DFT results

HSE06 run on alpha-quartz SiO2 [P3221], As on Si's site next to interstitial H, in its lowest form at each charge (remark: the pair may not be bound; it may have changed its form; not checked against measurements) finished: CTL (0/-2) referenced to the valence band edge, +2% in-plane biaxial strain on (001) = 6.876 eV
r2SCAN + Boltzmann transport with a constant mean free path run on Zn₄Pd₄La₃ [Immm, No. 71], r²SCAN geometry, a < b < c setting (remark: not checked against measurements) finished: transverse ordinary magnetoresistance Δρ/ρ0 (three-axis mean, B × mean free path = 100 T·nm) = 3.6 %, transverse ordinary magnetoresistance Δρ/ρ0 (three-axis mean, B × mean free path = 1000 T·nm) = 79 %, longitudinal orbital MR ratio [ρ(B) − ρ(0)]/ρ(0) at Bℓ = 100 T nm, three-axis mean = 1.7 %, longitudinal orbital MR ratio [ρ(B) − ρ(0)]/ρ(0) at Bℓ = 1000 T nm, three-axis mean = 23 %
HISS run on SiO₂ on Si₀.₇₅Ge₀.₂₅(110) coherently strained to Si, Si dangling bond (backed by three Si, a centre of the Pb family) near the interface, 0.9 Å into the Si0.75Ge0.25 from interface 1, total charge 0, reaction: Si• + HF → Si-F + H (remark: one path at one site in one model; the released atom ends up bonded, not free; not checked against measurements) finished: initial-state energy, EIS, with the lone neutral dangling bond and HF in the gas phase as the energy zero = 0.10 eV, ETS relative to neutral DB + HF(g) = 1.29 eV, relative energy of the final state (zero: separated neutral dangling bond and HF gas molecule) = 0.04 eV, ΔE_rxn (separated reactants → separated products) = 0.23 eV
HSE06 run on O interstitial in amorphous In-Ga-Zn-O (In:Ga:Zn = 1:1:2), at a site where it rests at charge 0 as a peroxide ion, with O bonded to Ga at 2.13 Å, Zn at 2.16 Å, In at 2.22 Å, and O bonded to Ga at 1.91 Å, Zn at 2.10 Å, Zn at 2.11 Å, Fermi level at the conduction band minimum, against ½O2 (remark: a learned potential made the glass; not checked against measurements, and a related check on crystals missed; one site in one model) finished: formation energy in charge state 0 = 1.21 eV
r2SCAN run on fcc Cu(111)/hcp Ru(0001) interface with 6.8 O atoms/nm², lower crystal first, 13:12 ratio of surface cells, max. strain 1.4%, 16° between close-packed directions of adjacent crystals (remark: an idealized interface; a lower structure may exist) finished: ⟨q_Bader⟩ of interlayer O = -1.03 e, minimum O-Cu distance = 1.85 Å, minimum O-Ru distance = 1.96 Å
PBEsol run on LN [R3c, No. 161], LiNbO₃-type phase, uniaxially strained normal to (0001), no Poisson relaxation (remark: not checked against measurements; in r2SCAN an instability sets in before the peak) finished: theoretical strength σth without Poisson contraction (uniaxial strain, first Cauchy stress peak) = 24.4 GPa, critical engineering strain εc at peak tensile stress = 16.5 %
HSE06 run on Gd,Ce-codoped polar orthorhombic (Pca2_1) Hf₀.₅Zr₀.₅O₂ with Gd on 6.25% and Ce on 3.12% of the cation sites and compensating vacancies on 1.56% of the O sites, no applied stress, random alloy modelled by one Zr₁₅Hf₁₄Gd₂CeO₆₃ SQS, single-domain, axis convention: 1 the longest axis, 3 parallel to P on the fluorite-referenced branch (remark: not checked against measurements) finished: C44 = 84 GPa, C55 = 72 GPa, C66 = 107 GPa
harmonic transition-state theory on r2SCAN+rVV10//rev-vdW-DF2 run on the reaction MoH2Cp2* + O* → MoH2(Cp)* + cyclo[CH(O)CHCHCHCH]* on Mo(110) (remark: the same calculation in rev-vdW-DF2 missed its lab check on barriers; a lower minimum lies just before the saddle) finished: 200 °C forward rate constant per site at unit coverages, log10(k/s⁻¹) = 3.8, 300 °C forward rate constant per site at unit coverages, log10(k/s⁻¹) = 5.5, 400 °C forward rate constant per site at unit coverages, log10(k/s⁻¹) = 6.7
BEEF-vdW + harmonic transition-state theory on rescaled rev-vdW-DF2 geometries and vibrations run on inward diffusion of O at the Al/Sc-terminated Al3Sc(111) surface, the most weakly bound atom of an adsorbed layer of 4.6 O atoms/nm² (4 per cell), with the others left on the surface, from its most stable site on the surface to that up to 2.15 Å deep (remark: not checked against measurements) finished: lg(k/s⁻¹) at 200 °C = 3.6, lg(k/s⁻¹) at 300 °C = 5.2, lg(k/s⁻¹) at 400 °C = 6.4
DD-r2SCAN run on corundum (Al2O3), substitutional bismuth impurity at the aluminum site, lowest-energy configuration for each charge state (remark: the supercell may bias an open shell's anisotropy; not checked against measurements) finished: lowest principal value of the force dipole tensor at defect charge q = +1, Fermi level at the top of the valence band (positive when it dilates the crystal) = 23.5 eV, elastic dipole tensor, middle principal component, q = +1, EF at VBM, positive if the defect expands the lattice = 25.0 eV, largest eigenvalue of the defect force-dipole tensor at charge +1, with the Fermi level at the valence band edge (positive when the defect expands the lattice) = 25.0 eV
HSE06 ΔSCF on r2SCAN+rVV10 geometries run on gaseous methanesulfonic acid (MeSO3H), S atom (bonded to 3 O and C), free molecule finished: sulfur 2p3/2 ionisation energy referred to the vacuum level and calibrated against one measured line = 175.07 eV, S 2p3/2 BE shift from S with 2 bonded H neighbors in H₂S vapor = 4.87 eV
r2SCAN run on MgO [Fm-3m], Al on Mg's site next to interstitial H, charge 0 (remark: such values missed their lab check, which had only other elements; the frozen core may make Mg's shifts 10 to 20% too large) finished: initial-state Mg 2p core-level shift (CLS) in binding energy vs. pristine bulk, mean over 2 atoms 1.8 Å from the defect centre = 0.04 eV, Mg 2p binding energy shift relative to defect-free bulk in the initial-state approximation (single atom 2.8 Å from the defect centre) = -0.07 eV, Mg 2p binding energy shift relative to defect-free bulk in the initial-state approximation (single atom 3.5 Å from the defect centre) = 0.05 eV, Mg 2p binding energy shift relative to defect-free bulk in the initial-state approximation (single atom 4.5 Å from the defect centre) = 0.00 eV, Mg 2p binding energy shift relative to defect-free bulk in the initial-state approximation (single atom 5.1 Å from the defect centre) = -0.31 eV
r2SCAN+rVV10 run on ferroelectric o-phase (Pca21) HfO₂ (001) layer between two grounded Ta (110) contacts, 8 cation planes thick, bcc Ta strained to fit the film, abrupt single-domain model, polarization counted from cubic fluorite, at the interface that the polarization points away from (remark: not checked against measurements) finished: interlayer spacing between the last cation layer of the film and the first electrode layer = 2.90 Å, Δz_buckling (first electrode layer) = 0.18 Å, Q_Bader/A of the electrode's nearer half = 4.86 e/nm², avg. Bader charge, outermost film O = -1.34 e, z(outermost O) − z(outermost cations) in the film (z pointing outward) = 1.65 Å
optB88-vdW//rev-vdW-DF2 run on SiH₂(CH₃)₂ adsorbate on Co(0001) (remark: the same calculation in rev-vdW-DF2 missed its lab check; some starts fell apart, so it may be short-lived) finished: adsorption energy E_ads (negative = bound) = -0.39 eV, formation energy relative to CH₄(g), SiH₄(g) and H₂(g) = 0.07 eV
r2SCAN-D4//ωB97X-D3(BJ) run on gaseous SiCl2Br2, name: dibromodichlorosilane finished: adiabatic ionization potential = 10.25 eV
harmonic transition-state theory on r2SCAN+rVV10//rev-vdW-DF2 run on reaction SiF* → F* + Si* on Ru/Si-terminated CsCl-type RuSi(110) (remark: the same calculation in rev-vdW-DF2 missed its lab check on barriers) finished: log10 of the forward rate constant in s⁻¹ at 200 °C = -1.2, log10 of the forward rate constant in s⁻¹ at 300 °C = 1.1, log10 of the forward rate constant in s⁻¹ at 400 °C = 2.8, log10 kb (s⁻¹ per site, unit coverages) at 300 °C = 10.8
optB88-vdW//rev-vdW-DF2 run on tetragonal molybdenum monoboride (remark: not checked against measurements) finished: heat of formation at 298 K from harmonic phonons = -0.461 eV per atom
binary-encounter-Bethe (BEB) theory on Hartree-Fock orbitals with an ωB97M-V threshold run on gaseous Ta(NtBu)(NEtMe)2, name: (tert-butylimido)bis(ethylmethylamido)tantalum (remark: not checked against measurements; Hartree-Fock's electronic state may differ from DFT's) finished: ionization rate constant Kiz for Maxwellian electrons at Te = 2 eV = 1.6e-15 m³/s, ionization rate constant Kiz for Maxwellian electrons at Te = 3 eV = 9.4e-15 m³/s, ionization rate constant Kiz for Maxwellian electrons at Te = 5 eV = 5.3e-14 m³/s, ionization rate constant Kiz for Maxwellian electrons at Te = 10 eV = 2.6e-13 m³/s
DD-RSH-CAM run on CuAu-I Ga₀.₅Al₀.₅As, interstitial Ru atom (Ruᵢ), chemically ordered alloy (remark: a lower state may be missing; this method missed its lab check on levels) finished: zero-phonon transition energy for electron capture by the q = +1 defect = 1.33 eV, Franck–Condon relaxation energy on electron trapping by the +1 charge state = 0.23 eV, avg. phonon energy (e⁻ capture at q = +1) = 24 meV, Huang–Rhys factor S (lower bound, electron capture, q = +1) = 9.2, classical energy barrier to non-radiative electron capture by the defect in charge state +1 = 1.34 eV, PL band maximum ħω_max for radiative capture of a CBM electron in charge state +1 = 1.10 eV
r2SCAN run on Cl at the coincidence interface of Mo(110) with N-terminated TiN(111), one solute atom per 0.98 nm², matched at 14:13 surface cells, rotated by 0.8°, TiN strained by 0.2% and -2.7% (remark: this method missed its lab check; an idealized interface, with no sites tried inside the TiN; the fracture surfaces are metastable) finished: change in ideal work of separation per segregant atom, Rice-Wang thermodynamic model, segregant on the Mo fracture surface (negative if embrittling) = -5.04 eV, ΔW_sep (solute on the Mo fracture surface) = -0.82 J/m²
r2SCAN+rVV10 run on bare Pt(111), reaction MoCl5 → MoCl4* + Cl* at a full inhibitor layer of acetylacetone (enol) (bound by Hacac → C5H7O2* + ½ H2; 2.4 per nm²), less one molecule per cell,, 1.67 nm² cell finished: Bader charge of the reacting Mo atom at the transition state = 1.70 e, Bader charge of the reacting Cl atom at the transition state = -0.38 e
PBEsol run on elemental silicon [Fd3̄m, No. 227], under equibiaxial tensile strain in the (111) plane, relaxed along the normal finished: mean in-plane Cauchy stress at a biaxial strain of 24% = 17.4 GPa
rev-vdW-DF2 run on CN on Si-terminated CoSi₂(111) with 16.1 preadsorbed Si atoms per nm², 1.12 nm² surface supercell finished: q_Bader(ads) = -0.83 e, adsorption-induced work function shift Δφ = 0.64 eV, wavenumber of the stiffest harmonic adsorbate mode = 2174 cm^-1
r2SCAN run on wurtzite GaN with 16.7% Ca and 8.33% Ta on the cation sublattice, σ = 0, Ga₃₆Ca₈Ta₄N₄₈ SQS (one configuration), homogeneous P reversal, wurtzite → h-BN-like → inverted wurtzite (remark: not checked against measurements) finished: ferroelectric switching barrier = 332.4 meV per formula unit, energy of the polarization-reversed state with respect to the starting state, for a fixed dopant arrangement = 16.1 meV per formula unit, half of the polarisation reversal 2P_s along the c-axis = 122.5 μC/cm2
r2SCAN-D4//ωB97X-D3(BJ) run on gaseous TiCp(OH)3, name: (cyclopentadienyl)trihydroxotitanium (remark: not checked against measurements) finished: ionization energy without geometry relaxation = 8.83 eV, adiabatic ionization potential = 8.12 eV, electron affinity (adiabatic) = 0.29 eV, anion vertical electron detachment energy (VEDE) = 0.80 eV
LAK on r2SCAN geometries run on low-density amorphous InGaZnO₄ (5.53 g/cm³), 96 O atoms, quenched structure 6, no defects (remark: such values missed their lab check; a learned potential made the glass) finished: site-averaged absolute value of C_Q for ¹⁷O (all O sites) = 3.71 MHz, mean oxygen-17 quadrupolar coupling magnitude C_Q for the 56 atoms with 3 metal nearest neighbours = 4.57 MHz, mean oxygen-17 quadrupolar coupling magnitude C_Q for the 39 atoms with 4 metal nearest neighbours = 2.46 MHz
r2SCAN run on amorphous phase of In-Ga-Zn-O with 1:3:2 cation stoichiometry, O atom (bonded to 2 Ga and 2 Zn; 3.88 Å from the defect) at interstitial H (charge -1; as a hydroxyl; nearest metals Ga at 2.4 Å, Zn at 2.6 Å, In at 2.9 Å, Zn at 3.0 Å and Zn at 3.0 Å) (remark: not checked against measurements; a learned potential made the glass; metals trap two of the electrons, and in HSE06 such forms are almost never as stable as charge +1; includes a lasting rearrangement of the glass; without the cell's charged background, about 0.2 eV higher per unit of positive charge; with the core hole its sign may differ) finished: initial-state chemical shift of the O 1s binding energy from its mean in the defect-free film = 0.90 eV, O 1s binding energy shift in the initial-state approximation, relative to the same atom without the defect = 0.13 eV
ωB97M-V//ωB97X-D3(BJ) run on process WO₂H₂(g) + e⁻ → WO₂H(g) + H⁺(g) + 2e⁻ (remark: not checked against measurements) finished: Eth (thermochemical, 0 K) = 16.89 eV
r2SCAN-D4//ωB97X-D3(BJ) run on gas-phase silylation Al(CH3CH(CH3)O)(CH3)2 + Si2H6 → Al(SiH3)(CH3)2 + SiH3OCH(CH3)2 (remark: not checked against measurements; the saddle lies below the separated products) finished: enthalpic barrier at 298 K from infinitely separated reactants along the singlet reaction path = 32.2 kJ mol⁻¹
rev-vdW-DF2 run on splitting of chemisorbed SiHBr₂ into adsorbed SiBr₂ and a hydrogen adatom on Si-terminated TaSi₂(101̄2) (remark: not checked against measurements) finished: ΔEr (each adsorbed species calculated separately) = -0.12 eV
HSE06 on r2SCAN+rVV10 geometries run on Lu-doped monoclinic ZrO₂ (P21/c) with Lu on 18.8% of cation sites and charge-compensating vacancies on 4.69% of O sites, fully relaxed, single Zr₂₆Lu₆O₆₁ SQS (remark: not checked against measurements; the polar phase is strongly distorted; the monoclinic phase is strongly distorted) finished: energy of the highest filled state with respect to the polar Pca2_1 phase's, with the anions as the alignment reference = -0.09 eV, CBM relative to the polar Pca21 phase's CBM, anion-aligned = 0.05 eV
r2SCAN+rVV10 run on atomic H on the bare rutile TiO₂(110) surface, adsorbate density 0.87 nm^-2 (remark: not checked against measurements; a self-trapped state could be lower; the gap nearly closes, so it's sensitive to the cell and method; depends on the slab's thickness) finished: adsorption energy (negative if bound) = -2.64 eV, adsorption energy referenced to half a gas-phase H₂ molecule = -0.30 eV